| Crystal | Space group | Case | Functional | Result |
|---|---|---|---|---|
| HfZrO4 | Pc | La on Zr's site next to Ta on Hf's site, polar orthorhombic phase, Hf and Zr in alternate (001) planes, charge -1, spin 1/2, about C1 symmetry, nucleus: Ta with 7 O at 1.93 to 2.30 Å, part of the defect and with the most spin | HSE06 hybrid DFT | Voronoi atomic spin population ρ 0.689 electrons; s contribution to the site's PAW-sphere spin magnetisation 0.083 electrons; p-orbital spin population in the atom's PAW sphere 0.001 electrons; atomic d spin population ρd (PAW sphere) 0.684 electrons; f-orbital spin population in the atom's PAW sphere 0.001 electrons |
| Y-substituted m-phase ZrO2 (P21/c) with an Y cation fraction of 12.5% and a compensating O-vacancy fraction of 3.12% | - | lattice-matched to the polar phase's (111) plane under +2% biaxial strain, own minimum-energy orientation, cation disorder from a single Zr28Y4O62 SQS | r²SCAN+rVV10 | Q_Bader(Y), mean 2.25 e |